Computed values

Compound & System & Functional & Remark & Common logarithm of the total one-step unimolecular decomposition rate constant, in s⁻¹, at 100 °C & Common logarithm of the total one-step unimolecular decomposition rate constant, in s⁻¹, at 200 °C & Common logarithm of the total one-step unimolecular decomposition rate constant, in s⁻¹, at 300 °C & Common logarithm of the total one-step unimolecular decomposition rate constant, in s⁻¹, at 400 °C & T at which k$_{uni}$,tot = 0.01 s⁻¹ (one-step decomposition) [°C] \\
\hline
gaseous Al(CH2CHCH2)(N(CH3)2)2 & 10 Pa in 100 Pa N$_{2}$ & unimolecular rate theory on r2SCAN-D4//PBE0-D3(BJ) & the same calculation in ωB97M-V missed its lab check on main-group rates & -7.4 & -3.1 & -0.3 & 1.7 & 235 \\
gaseous Al(C2H5)I2 & 10 Pa in 100 Pa N$_{2}$ & unimolecular rate theory on ωB97M-V//PBE0-D3(BJ) & this method missed its lab check on main-group rates & -8.5 & -4.0 & -1.1 & 1.0 & 265 \\
gaseous Al(CH3CH(CH2)CH3)2Cl & 10 Pa in 100 Pa N$_{2}$ & unimolecular rate theory on r2SCAN-D4//PBE0-D3(BJ) & the same calculation in ωB97M-V missed its lab check on main-group rates & -0.6 & 2.3 & 4.2 & 5.5 & 65 \\
gaseous Al(N(CH3)2)2(acac) & 10 Pa in 100 Pa of N2, acac: acetylacetonate & unimolecular rate theory on CCSD(T)//PBE0-D3(BJ) & the same calculation in ωB97M-V missed its lab check on main-group rates & -5.5 & -1.7 & 0.8 & 2.6 & 190 \\
gaseous Al(CH3O)I2 & 10 Pa in 100 Pa N$_{2}$ & unimolecular rate theory on ωB97M(2)//PBE0-D3(BJ) & the same calculation in ωB97M-V missed its lab check on main-group rates & -13.3 & -7.7 & -4.1 & -1.5 & 375 \\
gaseous SiCl3N(C(CH3)(NCH(CH3)2))(CH(CH3)2) & 10 Pa in 100 Pa N$_{2}$ & unimolecular rate theory on ωB97M(2)//PBE0-D3(BJ) & the same calculation in ωB97M-V missed its lab check on main-group rates; faster routes may be missing & -19.3 & -12.4 & -7.9 & -4.7 & 500 \\